First-principles data

r2SCAN+D3(BJ) run on beta-tellurium(VI) oxide, substitutional platinum on the tellurium site (PtTe), substituted fraction x = 1/8 finished: net spin moment of the cell = 2 μB, largest spin moment on one atom = 0.517 μB
vdW-DF2 run on K2TlAsCl6 (space group #146), neutral thallium interstitial (Tl_i), 30-atom supercell, elemental reference states (remark: doubtful: it includes the strain energy of another functional's geometry) finished: formation energy = 0.5 eV
DFT-r2SCAN run on Co4Fe3Ni (space group #115) finished: magnetic moment = 2.0 μB per atom
r2SCAN+SOC run on HfZrSbAs (space group P-3m1) finished: density of states within about 0.4 eV of the Fermi level = 0.292 states/eV per atom
DFT (LDA) run on CrSeI (space group #11) (remark: doubtful: it includes the strain energy of another functional's geometry) finished: formation energy = -0.6 eV per atom
AM05 run on Ca2GaAl (space group Cmcm), neutral Ga-on-Al antisite, 32-atom cell, from the pure elements (remark: doubtful: it includes the strain energy of another functional's geometry) finished: formation energy = -0.3 eV
DFT (LDA) run on ordered In0.5Ga0.5S (space group #12) (remark: doubtful: it includes the strain energy of another functional's geometry) finished: energy of mixing from GaS and InS in the R-3m structure = 10.94 meV/atom
DFT-HSE06 run on (11-20) Rb2NaIrCl6 surface (space group #164), film thickness 14.0 Å finished: mean distance to the nearest neighbour = 2.581 Å, distance between the film's outermost nuclei = 13.77 Å, shortest distance between two atoms = 2.347 Å
DD-r2SCANH run on Zn7SSe6 (space group #44), neutral sulfur-on-selenium antisite defect (SSe) (site 2 of 3), cell size N_atoms = 28 finished: calculated widest gap near the Fermi level = 2.758 eV, calculated gap between filled and empty levels = 2.758 eV
HSE03 run on Ba4LaRu3O12 (space group #12), substitutional iron on the ruthenium site (FeRu) (site 1 of 2), substituted fraction x = 1/6 finished: net spin moment of the cell = 12 μB, largest spin moment on one atom = 1.766 μB
DFT-PBEsol run on ordered Pt5Zn0.5Hg0.5Al2 (space group #71) finished: calculated band gap = 0.0 eV
PET-OMat-S (machine-learned potential) run on orthorhombic beryllium silicon nitride, substitutional tin on the silicon site (SnSi), substituted fraction x = 1/8 finished: substitution energy = 4.4 eV
DFT-PBEsol run on Sr2CaPt8Pd (space group #12), neutral vacant platinum site (VPt) (6-fold site), cell size N_atoms = 36 finished: density of states within about 0.4 eV of the Fermi level = 0.590 states/eV per atom
DFT-PBEsol run on (100) ZrTiPd surface (space group #107), film thickness 7.9 Å finished: surface energy = 2.1 J/m²
DFT-r2SCAN run on hcp Ru (space group P63/mmc), V substituting for Ru, 6.25% V finished: lattice constant a = 2.702 Å, lattice constant c = 4.260 Å, mean distance from the doped site to its 12 nearest neighbours = 2.666 Å, change in volume per atom = -0.175 %
HSE12 run on CsH4AlO2F4 (space group #15), neutral vacant hydrogen site (VH) (site 2 of 2), cell size N_atoms = 24 (remark: doubtful: differences from other cells or methods may come from unequal k-meshes, smearings or other settings) finished: largest spin moment on one atom = 0.769 μB
DFT-PBEsol run on Li3Hg2In3SeS7 (space group #1) finished: electron effective mass = 0.19 electron masses
r2SCAN+rVV10 run on (001) CrAl8 surface (space group #139), film thickness 5.9 Å finished: magnetic moment = 0.4 μB per atom
DFT-PBEsol run on Mg3Hg2STe4 (space group Cm) finished: volume = 32 Å³ per atom
DFT-r2SCAN run on La3BiIn4O12 (space group Pm) finished: volume = 14 Å³ per atom
vdW-DF-cx run on thortveitite-type scandium pyrosilicate, substitutional palladium on the scandium site (PdSc), doped with 25% palladium finished: net spin moment of the cell = 1 μB, largest spin moment on one atom = 0.599 μB
optB86b-vdW run on Hf4N (space group #65) finished: density of states within about 0.4 eV of the Fermi level = 0.637 states/eV per atom
MACE-MPA-0+D3(BJ) (machine-learned potential) run on MgH2OCl2 (space group #62) finished: volume = 15 Å³ per atom
DFT-HSE06 run on trilithium tantalate (space group #13), substitutional platinum on the lithium site (PtLi) (site 3 of 3), substituted fraction x = 1/12 finished: calculated gap between filled and empty levels = 2.328 eV, net spin moment of the cell = 1 μB, largest spin moment on one atom = 0.660 μB
DFT-r2SCAN run on V5Se4 (space group #87), substitutional lutetium on the vanadium site (Lu_V) (12-fold site), substituted fraction x = 1/15 finished: density of states within about 0.4 eV of the Fermi level = 0.721 states/eV per atom
r2SCAN+D3(BJ) run on Cs3GaAs2 (space group #15) (remark: doubtful: it includes the strain energy of another functional's geometry) finished: formation energy = -0.6 eV per atom
DFT-r2SCAN run on Ru2ZnO6 (space group #136) finished: formation energy = -1.2 eV per atom
DFT-r2SCAN run on LaB2C (space group #166), neutral vacant lanthanum site (VLa) (3-fold site), 48-atom supercell, elemental reference states finished: formation energy = 5.1 eV
DFT-PBEsol run on (010) CsAsH2 surface (space group #8), film thickness 11.9 Å finished: ionization energy = 3.5 eV
DFT-PBEsol run on MgLaPd2Zn (space group #119) (remark: without LO-TO splitting) finished: highest zone-center phonon = 264 cm⁻¹
DFT-HSE06 run on (10-10) Hf2Fe3Sn surface (space group #194), film thickness 4.4 Å finished: density of states within about 0.2 eV of the Fermi level = 0.399 states/eV per atom, spin polarisation near the Fermi level = 23.41 %, largest spin moment on one atom = 2.934 μB
vdW-DF3-opt2 run on (101) Zr4NiBi2 surface (space group #140), film thickness 11.5 Å (remark: doubtful: it includes the strain energy of another functional's geometry) finished: surface energy = 1.6 J/m²